First-principles data

Task: estimate the DFT (LDA) result for a nanosheet of HfZrSn2Te8.
Answer: work function Φ 5.35 eV

Q: What does DFT (LDA) give for a nanosheet of Sb (remark: doubtful)?
A: The work function Φ is 3.98 eV.

Q: What does DFT-PBE give for a nanosheet of NaGaSSe (keeping the InGaSSe lattice) (remark: doubtful)?
A: The work function Φ is 5.46 eV.

Q: What does PW91 give for a nanosheet of PdTaNbS6?
A: The work function Φ is 5.52 eV.

Q: What does DFT-r2SCAN give for a nanosheet of ScNbSe6 (remark: doubtful)?
A: The work function Φ is 5.63 eV.

Task: estimate the RPBE result for a sheet of HfVS4.
Answer: work function Φ 5.98 eV

Task: estimate the DFT-PBEsol result for a nanosheet of NbMoSe2Te2 (remark: doubtful).
Answer: work function Φ 4.97 eV

Task: estimate the DFT-PBEsol result for a nanosheet of TaSnSe4 (uniaxial Δa/a0 = -1.5%, with a the shortest lattice vector).
Answer: work function Φ 5.27 eV

Q: What does DFT-r2SCAN give for a sheet of MoTaS4?
A: The work function Φ is 6.08 eV.

Task: estimate the AM05 result for a nanosheet of SrZrTe6 (biaxial strain ε∥ = -0.75%) (remark: doubtful).
Answer: work function Φ 4.34 eV

Task: estimate the DFT-r2SCAN result for a sheet of GeIn2Te4.
Answer: work function Φ 5.35 eV

Q: What does PW91 give for a nanosheet of Ti2MoS4Se2 (keeping the W2MoS4Se2 lattice) (remark: doubtful)?
A: The work function Φ is 6.05 eV.

Task: estimate the DFT (LDA) result for a nanosheet of VSn2S6.
Answer: work function Φ 6.11 eV

Q: What does DFT-PBEsol give for a nanosheet of TiSSe?
A: The work function Φ is 5.48 eV.

Q: What does DFT-PBE give for a sheet of TiReS4?
A: The work function Φ is 5.87 eV.

Q: What does DFT-PBE give for a nanosheet of SrHfTe6 (remark: doubtful)?
A: The work function Φ is 4.30 eV.

Q: What does PBEsol+D3(BJ) give for a nanosheet of Ag2Ga2SeSTe2 (remark: doubtful)?
A: The work function Φ is 4.94 eV.

Task: estimate the DFT-HSE06 result for a nanosheet of KGaSSe (remark: doubtful: this k-mesh is coarse for a metal).
Answer: work function Φ 6.03 eV

Q: What does DFT-r2SCAN give for a nanosheet of TaPtS3Se (biaxial strain ε∥ = -1%) (remark: doubtful)?
A: The work function Φ is 4.98 eV.

Q: What does DFT-PBEsol give for a sheet of ReMoS4?
A: The work function Φ is 4.51 eV.

Task: estimate the DFT-PBE result for a nanosheet of Sn2TeS2Se (remark: doubtful).
Answer: work function Φ 5.26 eV

Task: estimate the DFT-PBEsol result for a sheet of FeTe.
Answer: work function Φ 4.24 eV

Task: estimate the DFT-PBEsol result for a nanosheet of Hf2VSe6 (biaxial strain ε∥ = +1.2%) (remark: doubtful).
Answer: work function Φ 5.32 eV

Task: estimate the DFT-PBEsol result for a nanosheet of Zr2SSe3 (keeping the Mo2SSe3 lattice).
Answer: work function Φ 5.27 eV